Computed values

Within DD-r2SCANH, Sn substituting for Sb (site 2 of 2) in RbKSb2S4 (C2) (1 in 8) (remark: doubtful) is found to have a calculated largest gap near EF of 1.929 eV.

Neutral antisite Mo on the Zr sublattice (Mo_Zr) (site 2 of 2) in Mo2TiZr3N6 (P-1) (periodic cell with 36 atoms) was studied in DFT-r2SCAN, where its average displacement of first-nearest-neighbor atoms away from the defect site equals -0.025 angstrom and its largest atomic shift in the host crystal equals 0.187 angstrom.

the Fe2YBSi(100) surface (I4mm) (thickness t = 5.6 Å) was studied in HISS (remark: doubtful: it includes the strain energy of another functional's geometry), where its surface energy per unit area equals 1.8 J m-2.

The (10-11) surface of CeAl2Ge2 (P-3m1) (9.7 Å film) was studied in DFT (LDA), where its electronic DOS in a window of about ±0.2 eV centered on the Fermi energy equals 2.106 states/eV per atom, its spin polarization P close to the Fermi level equals 71.39 % and its maximum site-projected spin moment equals 0.769 μB.